Calculated properties

According to r²SCAN, In6AsSb5(010) surface (Amm2) (8.9 Å thin film) has a density of states within about 0.2 eV of the Fermi level of 0.427 states/eV per atom.